{"compound": "rutile SnO2", "space_group": "P42/mnm", "system": "vacant Sn site neighboring a Nb-on-Sn substitution (Va(Sn)–Nb(Sn)), charge -2, spin 1/2, about C1 symmetry, nucleus: Sn with 6 O at 1.94 to 2.10 Å, 4.73 Å from the atom with the most spin", "method": "r²SCAN on HSE06 geometries", "remark": "the isotropic part lacks core polarization", "isotropic ¹¹⁹Sn hyperfine coupling a [MHz]": 22.7, "axial ¹¹⁹Sn hyperfine coupling b (A∥ = a + 2b) [MHz]": -1.92}